## F added to a regular Si-Si bond near the interface of SiO₂ on Si-strained Si₀.₇₅Ge₀.₂₅(001), 1.5 Å into the Si0.75Ge0.25 from interface 1
HISS results
remark: one site in one model; shallow levels aren't counted; the passivant doesn't stay bonded at the defect; the defect moves or rebonds away from this site; its depth differs with its charge
thermodynamically stable charge state for EF at the Si₀.₇₅Ge₀.₂₅ valence band maximum: 1 e
equilibrium charge state with EF at the conduction band edge of Si₀.₇₅Ge₀.₂₅: -1 e